Computed values

BaAl2Ge2 (I4/mmm, No. 139) by DFT-r2SCAN → width of the hyperbolic energy window 0.00 eV, chroma 5, CIELAB L* 74, CIELAB a* -2, b* value -5, smallest principal plasma frequency ħω_p 1.86 eV
ScNi4B (P6/mmm, No. 191) by DFT-r2SCAN → width of the hyperbolic energy window 0.00 eV, chroma 4, CIELAB L* 84, CIELAB a* -1, b* value 4, smallest principal plasma frequency ħω_p 2.98 eV
HfRe (Pm-3m, No. 221) by DFT-r2SCAN → width of the hyperbolic energy window 0.00 eV, chroma 12, CIELAB L* 65, CIELAB a* 6, b* value -10, smallest principal plasma frequency ħω_p 7.61 eV
CoSbSe (Pmn21, No. 31) by r2SCAN+rVV10 → width of the hyperbolic energy window 0.00 eV, chroma 1, CIELAB L* 76, CIELAB a* 1, b* value 0.00, solar absorptivity of a planar surface 52 %
Zr6NiTe2 (P-62m, No. 189) by DFT-r2SCAN → width of the hyperbolic energy window 0.00 eV, chroma 6, CIELAB L* 78, CIELAB a* -1, b* value 6, smallest principal plasma frequency ħω_p 1.04 eV
CaMgCd4 (P6/mmm) by DFT-r2SCAN → width of the hyperbolic energy window 0.00 eV, chroma 1, CIELAB L* 89, CIELAB a* -1, b* value -1, smallest principal plasma frequency ħω_p 6.24 eV
Cu3Al5 (F-43m, No. 216) by DFT-r2SCAN → width of the hyperbolic energy window 0.00 eV, smallest principal plasma frequency ħω_p 6.95 eV, plasmonic quality factor −ε1/ε2 at 555 nm 0.00, reflectivity difference ΔR between polarisations at λ = 555 nm 0 points, principal plasma energy ratio ħω_p,mid/ħω_p,max 1
CsCl-type YCd by DFT-r2SCAN → width of the hyperbolic energy window 0.00 eV, chroma 3, CIELAB L* 75, CIELAB a* -1, b* value 2, smallest principal plasma frequency ħω_p 4.35 eV
CaYCo4B4 (P4/mmm, No. 123) by DFT-r2SCAN → width of the hyperbolic energy window 0.00 eV, chroma 8, CIELAB L* 71, CIELAB a* -1, b* value 8, smallest principal plasma frequency ħω_p 2.98 eV
ThW2SiC (Cmcm, No. 63) by DFT-r2SCAN → width of the hyperbolic energy window 0.00 eV, chroma 7, CIELAB L* 77, CIELAB a* 2, b* value 6, smallest principal plasma frequency ħω_p 2.60 eV
C14 Laves phase ZrRe2 by DFT-r2SCAN → width of the hyperbolic energy window 0.00 eV, chroma 6, CIELAB L* 83, CIELAB a* 2, b* value 6, smallest principal plasma frequency ħω_p 4.05 eV
Sc2PdPt (Amm2, No. 38) by DFT-r2SCAN → width of the hyperbolic energy window 0.00 eV, chroma 4, CIELAB L* 76, CIELAB a* -1, b* value 4, smallest principal plasma frequency ħω_p 3.37 eV
Lu2MgRh (Fm-3m, No. 225) by r2SCAN+rVV10 → width of the hyperbolic energy window 0.00 eV, chroma 9, CIELAB L* 64, CIELAB a* -2, b* value -9, smallest principal plasma frequency ħω_p 4.68 eV
LuIrSi (Pnma, No. 62) by r2SCAN+rVV10 → width of the hyperbolic energy window 0.00 eV, chroma 2, CIELAB L* 71, CIELAB a* 0.00, b* value -2, smallest principal plasma frequency ħω_p 1.97 eV
PtInGa (P4/nmm) by DFT-r2SCAN → width of the hyperbolic energy window 0.00 eV, chroma 29, CIELAB L* 85, CIELAB a* 2, b* value 29, smallest principal plasma frequency ħω_p 7.36 eV
NaCl-type tin(II) sulfide by DFT-r2SCAN → width of the hyperbolic energy window 0.00 eV, chroma 3, CIELAB L* 79, CIELAB a* -1, b* value -3, solar absorptivity of a planar surface 48 %
ThFe2Si2 (I4/mmm) by DFT-r2SCAN → width of the hyperbolic energy window 0.00 eV, chroma 3, CIELAB L* 75, CIELAB a* 1, b* value 3, smallest principal plasma frequency ħω_p 2.03 eV
PdSb2 (palladium diantimonide) (Pnnm, No. 58) by DFT-r2SCAN → width of the hyperbolic energy window 0.00 eV, chroma 3, CIELAB L* 84, CIELAB a* -3, b* value 1, smallest principal plasma frequency ħω_p 4.14 eV
Heusler ScNi2Ga by DFT-r2SCAN → width of the hyperbolic energy window 0.00 eV, chroma 11, CIELAB L* 76, CIELAB a* -5, b* value 10, smallest principal plasma frequency ħω_p 5.38 eV
IrAlSi (F-43m, No. 216) by DFT-r2SCAN → width of the hyperbolic energy window 0.00 eV, chroma 21, CIELAB L* 78, CIELAB a* 18, b* value 10, smallest principal plasma frequency ħω_p 7.52 eV
MgIr6 (R-3, No. 148) by DFT-r2SCAN → width of the hyperbolic energy window 0.00 eV, chroma 2, CIELAB L* 89, CIELAB a* 0.00, b* value 2, smallest principal plasma frequency ħω_p 3.89 eV
WC-type niobium mononitride by DFT-r2SCAN → width of the hyperbolic energy window 0.00 eV, chroma 2, CIELAB L* 72, CIELAB a* 0.00, b* value -2, solar absorptivity of a planar surface 57 %
SrPd2Si2 (P4/nmm, No. 129) by DFT-r2SCAN → width of the hyperbolic energy window 0.00 eV, chroma 12, CIELAB L* 85, CIELAB a* 0.00, b* value 12, smallest principal plasma frequency ħω_p 3.54 eV
LiY2Si2 (P4/mbm, No. 127) by DFT-r2SCAN → width of the hyperbolic energy window 0.00 eV, CIELAB L* 72, b* value -1, smallest principal plasma frequency ħω_p 2.50 eV, plasmonic quality factor −ε1/ε2 at 300 nm 0.10, reflectivity difference ΔR between polarisations at λ = 300 nm 2 points
Na2Zn3SnAs4 (Cm) by DFT-r2SCAN → width of the hyperbolic energy window 0.00 eV, chroma 2, CIELAB L* 66, CIELAB a* 1, b* value -2, solar absorptivity of a planar surface 66 %
Heusler LuAu2In by DFT-r2SCAN → width of the hyperbolic energy window 0.00 eV, chroma 15, CIELAB L* 91, CIELAB a* -3, b* value 15, smallest principal plasma frequency ħω_p 6.81 eV
Sr4NiAu (Pmc21, No. 26) by DFT-r2SCAN → width of the hyperbolic energy window 0.00 eV, chroma 12, CIELAB L* 84, CIELAB a* -2, b* value 11, smallest principal plasma frequency ħω_p 2.06 eV
Ta3Al5C2 (P-3m1, No. 164) by DFT-r2SCAN → width of the hyperbolic energy window 0.00 eV, chroma 2, CIELAB L* 88, CIELAB a* -1, b* value -2, smallest principal plasma frequency ħω_p 3.06 eV
TaS2 (R3m) by DFT-r2SCAN → width of the hyperbolic energy window 0.45 eV, chroma 15, CIELAB L* 59, CIELAB a* 8, b* value 13, smallest principal plasma frequency ħω_p 0.63 eV
LiPdAlSi (F-43m, No. 216) by DFT-r2SCAN → width of the hyperbolic energy window 0.00 eV, chroma 5, CIELAB L* 76, CIELAB a* -1, b* value -5, smallest principal plasma frequency ħω_p 4.54 eV
CaTlIn (P63mc, No. 186) by DFT-r2SCAN → width of the hyperbolic energy window 0.05 eV, chroma 3, CIELAB L* 87, CIELAB a* -1, b* value 3, smallest principal plasma frequency ħω_p 1.66 eV
Sc3Hg3CN (P3m1, No. 156) by r2SCAN+rVV10 → width of the hyperbolic energy window 0.28 eV, chroma 3, CIELAB L* 80, CIELAB a* -2, b* value -2, smallest principal plasma frequency ħω_p 1.10 eV